Compound, Space group, System, Method, Remark, Result
V2Rh3, Immm, "(001) surface, 6.9 Å film", DFT-HSE06, -, calculated VBM–CBM gap 0.0 eV
calcium ruthenium iridium silicide (CaRuIrSi2), "I-4m2, #119", "V_Ir (q = 0), 25-atom simulation cell", r²SCAN+SOC, -, density of states N(E) averaged over approximately EF ± 0.4 eV 0.465 states/eV per atom
Co3NiSiGe, "Pmn21, #31", "Ni_Co (q = 0) (next to 5 Co, 3 Ge, 3 Ni and 2 Si), 24-atom cell, μi = μi(pure element)", DFT-PBEsol, -, formation enthalpy -0.2 eV
RbAu2PSe4, "I222, #23", -, DFT (LDA), doubtful: it relaxed to a cell whose proportions differ from the given one's by over 8%, calculated VBM–CBM gap 0.4 eV
HfZr3Ni6 intermetallic, "Cm, #8", -, r²SCAN+rVV10, -, density of states N(E) averaged over approximately EF ± 0.4 eV 0.922 states/eV per atom; mixing energy relative to Zr2Ni3 and Hf2Ni3 in the Cmce structure 0.568 meV atom⁻¹
lead tin selenide (PbSn5Se6), "C2/m, #12", "(0 1 0) slab, 6.3 Å thin film", HSEsol+SOC, -, work function Φ 4.5 eV
AgCu4Al3 intermetallic, "P3m1, #156", -, DFT-HSE06, doubtful: it includes the strain energy of another functional's geometry, formation enthalpy 0.0 eV/atom
yttrium palladium germanide (Y4Pd3Ge), "Pmm2, #25", "H_i (q = 0), 32-atom cell, μi = μi(pure element)", MS1, doubtful: it includes the strain energy of another functional's geometry, formation enthalpy -0.5 eV
yttrium silicide (Y3Si2), "P4/mbm, #127", -, DFT-PBEsol, -, single-crystal elastic constant C33 115.5 GPa; single-crystal elastic constant C44 67.09 GPa; Poisson's ratio (Voigt–Reuss–Hill average) 0.244
Ti3Mo2Al intermetallic, "P4/mmm, #123", "N_i (q = 0), 24-atom simulation cell", vdW-DF3-opt1, -, density of states N(E) averaged over approximately EF ± 0.4 eV 0.924 states/eV per atom
Ag3Ni3TeO8, C2/m, -, r²SCAN+rVV10, "doubtful: the average over energy may be far from the value at the Fermi level itself, and can even change the other way", spin polarization near the Fermi level 89.40 %
Sc2SbBi(0 1 0) surface, "Pbcm, #57", 10.8 Å thin film, v2-sregTM, -, work function Φ 4.7 eV
Ti2Mo3Si4, P21/c, "(010) surface, 13.2 Å film", DFT-PBEsol, -, surface formation energy 2.4 J/m2
Pt2SSe2Te, Pm, "neutral Se vacancy (site 1 of 4), 24-atom cell, from the pure elements", DFT-r2SCAN, doubtful: it includes the strain energy of another functional's geometry, formation enthalpy 1.9 eV
Na2AlF5, C2/m, -, DFT-HSE06, -, cell parameter a 6.480 Å; b lattice parameter 10.19 Å; c lattice constant 3.619 Å; ρ 2.813 g/cc; average nearest-neighbor distance 1.942 Å; mean separation ⟨d⟩ between aluminum and its 6 closest neighbors 1.806 Å
Ag3Ga2Al6, R-3m, "neutral Al vacancy (next to 9 Al and 3 Ga), 44-atom cell, from the pure elements", MS-PBEl, doubtful: it includes the strain energy of another functional's geometry, formation enthalpy 0.6 eV
C40 tantalum disilicide, "P6422, #181", "La_Ta, sublattice concentration 1/18", DFT-HSE06, -, density of states N(E) averaged over approximately EF ± 0.4 eV 0.240 states/eV per atom
SrCaPb intermetallic, "Pnma, #62", "Sn_Pb, sublattice concentration 1/8", optB86b-vdW, -, calculated widest gap in the density of states around EF 0.321 eV; calculated gap between the highest occupied and lowest unoccupied levels 0.321 eV
vanadium cobalt nickel silicide (V2CoNi2Si4), "P3m1, #156", "(11-20) slab, 7.5 Å thin film", BLYP, -, work function Φ 3.7 eV
Pd2CuAl3 intermetallic, "P4/mmm, #123", -, DFT-HSE06, doubtful: it includes the strain energy of another functional's geometry, formation enthalpy -0.8 eV/atom
Cr3Si-type V3Au, -, "Hf_V, sublattice concentration 1/24", DFT-r2SCAN, doubtful, energy of substitution -0.9 eV
MoReS3Se, "Cm, #8", "nanosheet, 1L", HSE06+D3(BJ), -, density of states N(E) averaged over approximately EF ± 0.2 eV 0.411 states/eV per atom
lead cadmium tin selenide (Pb2Cd2SnSe5), "R-3m, #166", "(11-20) slab, 6.3 Å thin film", DFT-r2SCAN, -, ionization potential (IP) 4.5 eV
yttrium scandium oxide (Y3ScO6), "R-3, #148", "P_O (site 2 of 2), sublattice concentration 1/24", MACE-MPA-0 (machine-learned potential), -, energy of substitution 6.8 eV